crystal; case; method; remark; minimum Ti-Ni distance [Å]; minimum Ti-Al distance [Å]; QTAIM (Bader) atomic charge of the Ti solute [e]; expansion normal to the boundary relative to the clean boundary [Å]
Ti substituting for Ni at the Σ3 (111)[1-10] symmetric tilt grain boundary in CsCl-type NiAl; 3.52 solute atoms per nm²; r²SCAN; the solute changed the boundary's structure; 2.44; 2.63; 1.20; 0.24